Calculated properties

We ran HISS on Ta in an interstitial position (Ta_i) in hexagonal GaN (total magnetic moment 0 μB for q = +3 and 1 μB for q = +2) (remark: the same atoms are lower as another defect) and found that its mass-weighted displacement ΔQ between the charge states (+3/+2) is 5.31 amu^½ Å and its largest displacement of an atom between the charge states (+3/+2) is 0.36 Å. We ran HISS on N replacing O (N_O) in sapphire (Al2O3) (total magnetic moment 1 μB for q = +2 and 0 μB for q = +1) (remark: the spin is unsure) and found that its mass-weighted displacement ΔQ between the charge states (+2/+1) is 1.75 amu^½ Å and its largest displacement of an atom between the charge states (+2/+1) is 0.27 Å. We ran HSE06 on Al replacing C (Al_C) in 4H-SiC (at the k site of C, total magnetic moment 2 μ_B for q = +3 and 1 μ_B for q = +2) (remark: the spin is unsure; the same atoms are lower as another defect) and found that its mass-weighted displacement ΔQ between the charge states (+3/+2) is 1.16 amu^½ Å and its largest displacement of an atom between the charge states (+3/+2) is 0.15 Å. We ran DD-r2SCAN on the Ge–H complex (Ge_Si–H_i) in beta-Si3N4 (total spin moment of 1 μB in the -2 charge state and 0 μB in the -3 charge state, with a metastable structure in the -2 charge state) (remark: it has rearranged away from the named sites; one charge is never the lowest (negative U); the pair isn't bound at some charges) and found that its mass-weighted displacement ΔQ between the charge states (-2/-3) is 3.55 amu^½ Å and its largest displacement of an atom between the charge states (-2/-3) is 0.53 Å. When Sr replacing Zr (Sr_Zr) in m-ZrO2 (total magnetic moment 1 μB for q = -1 and 0 μB for q = -2) is calculated with HSE06 (remark: one charge is never the lowest (negative U)), the mass-weighted displacement ΔQ between the charge states (-1/-2) is 2.98 amu^½ Å and the largest displacement of an atom between the charge states (-1/-2) is 0.29 Å. We ran HISS on the C–Cu complex (C_O–Cu_i) in low quartz (SiO2) (total spin moment of 1 μB in the -2 charge state and 0 μB in the -3 charge state, with a metastable structure in the -3 charge state) (remark: one charge is never the lowest (negative U); an unsure charge correction) and found that its mass-weighted displacement ΔQ between the charge states (-2/-3) is 5.90 amu^½ Å and its largest displacement of an atom between the charge states (-2/-3) is 0.53 Å. We ran r²SCAN on N on O's site in ZrSiO4 in I41/amd (net spin 2 μB at charge +3 and 1 μB at charge +2, in a metastable form at charge +2) (remark: one charge is never the lowest (negative U); the same atoms are lower as another defect) and found that its mass-weighted displacement ΔQ between the charge states (+3/+2) is 3.28 amu^½ Å and its largest displacement of an atom between the charge states (+3/+2) is 0.53 Å. When interstitial H near the interface of HfSiO4 on Si(001) (3.7 Å into the Si from interface 1, the upper (001) face of Si against HfSiO4, bonded to 2 Si at charge +1, bonded to 1 Si at charge -1) is calculated with HSE06 (remark: one site in one model; its depth differs with its charge; this method missed its lab check; includes rebonding), the mass-weighted displacement ΔQ between the charge states (+1/-1) is 5.9 amu^½ Å. When a vacancy of O in rutile TiO2 in P42/mnm (net spin 1 μB at charge +1 and 2 μB at charge 0) is calculated with HSE06 (remark: depends on the cell's size), the mass-weighted displacement ΔQ between the charge states (+1/0) is 2.17 amu^½ Å and the largest displacement of an atom between the charge states (+1/0) is 0.10 Å.